DFT results

Within PBEsol, Ga₃Au₄ (space group Fmm2, #42) is found to have a DOS within ~0.4 eV of E_F of 0.379 states/eV per atom. NbAlSc₂O₇ (space group Cm, #8) was studied in SevenNet-l3i5 (machine-learned potential), where its Hill shear modulus equals 41.87 GPa, its aggregate Young's modulus Y (VRH) equals 113.0 GPa, its VRH Poisson's ratio equals 0.350, its longitudinal wave speed c_L in a polycrystal equals 7.094 km/s, its S-wave velocity of the polycrystalline material equals 3.412 km/s and its θ_D from elastic constants equals 479.6 K. A (0 1 0) slab of NiFe₂B (space group Pnma, #62) (d_slab = 9.8 Å) was studied in PBEsol, where its net magnetization equals 1.1 Bohr magnetons per atom. Within HSE06, Y_Ca in cubic perovskite CaRbH₃ (sublattice concentration 1/8) (remark: doubtful: it includes the strain energy of another functional's geometry) is found to have a substitution energy E_sub of 0.9 eV. Within LDA, Cl_Se (site 1 of 7) in Sn₃ZrSSe₇ (space group P1, #1) (sublattice concentration 1/14) (remark: doubtful: it includes the strain energy of another functional's geometry) is found to have a substitution energy E_sub of -1.6 eV. Within BLYP, Pt_Pd in CsCl-type PdMn (sublattice concentration 1/16) is found to have a DOS within ~0.4 eV of E_F of 0.679 states/eV per atom, a total spin moment per cell of 0.000 μ_B and a highest spin magnetic moment among all atomic sites of 3.701 μ_B. A (1 0 1) slab of Rh₄Sc₄Y₅ (space group I4/m, #87) (d_slab = 3.9 Å) was studied in HSE06, where its DOS within ~0.2 eV of E_F equals 0.772 states/eV per atom. Within PBEsol, BiScPb₂O₆ (space group R3̄, #148) (remark: doubtful: the cell is unstable against strain in DFT) is found to have a C11 of 178.9 GPa, a C12 of 144.8 GPa, a C13 of 63.31 GPa, a C33 of 142.0 GPa and a C44 of -31.68 GPa. Al_Sb in SnSb₃ (space group R3̄m, #166) (sublattice concentration 1/24) was studied in r2SCAN, where its cell length a equals 8.609 Å, its lattice parameter c equals 11.27 Å, its ⟨d_NN⟩ (dopant site, 6-fold coordination) equals 2.998 Å and its volumetric strain based on volume per atom equals -2.623 %. The (001) surface of EuHfS3 (space group Pnma) (12.9 Å film) was studied in HISS, where its theoretical energy band gap equals 1.9 eV. Fe_Sn in Sn₆SiO₈ (space group I4̄m2, #119) (sublattice concentration 1/12) was studied in r²SCAN+rVV10, where its total spin moment per cell equals 4 μ_B and its highest spin magnetic moment among all atomic sites equals 3.170 μ_B. Within GAM, a (0 0 1) slab of LaCaSi₂ (space group Cmcm, #63) (d_slab = 6.6 Å) is found to have a DOS within ~0.2 eV of E_F of 0.474 states/eV per atom. Within r²SCAN+rVV10, ScSe2 (space group C2/m) is found to have a theoretical minimum direct band gap of 1.037 eV. Within r2SCAN, B_Si (site 2 of 2) in PdSi₃P₄ (space group I4̄2m, #121) (sublattice concentration 1/12) is found to have a cell length a of 5.186 Å, a lattice parameter c of 10.56 Å, a ⟨d_NN⟩ (dopant site, 4-fold coordination) of 2.048 Å and a volumetric strain based on volume per atom of -2.471 %. A (1 1 0) slab of AgRhSr₄ (space group C2/c, #15) (d_slab = 14.3 Å) was studied in PBEsol, where its specific surface energy equals 0.5 J/m^2. The (010) surface of Sc3As2Se (space group Immm) (10.8 Å film) was studied in optB88-vdW, where its work function equals 3.5 eV. Within optB86b-vdW, As substituting for N in Hf2InN (space group R-3m) (1 in 7) (remark: doubtful: it includes the strain energy of another functional's geometry) is found to have a substitution energy E_sub of 4.0 eV. Al_Ni (site 1 of 3) in parkerite-type Bi₂Ni₃Se₂ (sublattice concentration 1/12) was studied in PBEsol, where its substitution energy E_sub equals 0.5 eV. A (0001) slab of Co₉WTa₂ (space group P3̄m1, #164) (d_slab = 12.4 Å) was studied in HSE06 (remark: doubtful: it includes the strain energy of another functional's geometry), where its specific surface energy equals 3.1 J/m^2. Au_Pt (site 1 of 4) in In₃Pt₇ (space group P1̄, #2) (sublattice concentration 1/21) was studied in r2SCAN, where its DOS within ~0.4 eV of E_F equals 0.467 states/eV per atom. RuY₈ (space group P6̄2m, #189) was studied in HSE06, where its DOS within ~0.4 eV of E_F equals 0.961 states/eV per atom. Pb_Ga (site 4 of 4) in ordered In₀.₁₂₅Ga₀.₅Al₀.₃₇₅Sb (space group R3m, #160) (sublattice concentration 1/16) was studied in LDA (remark: doubtful: it includes the strain energy of another functional's geometry), where its substitution energy E_sub equals 1.1 eV. Within PBEsol, Ba4Si3Ge9 (space group Cm) is found to have a DOS within ~0.4 eV of E_F of 0.407 states/eV per atom. Within r2SCAN, a neutral Al-on-Ag antisite in LiAgAl2S4 (space group I-42m) (40-atom cell, from the pure elements) is found to have an E_f of 2.2 eV.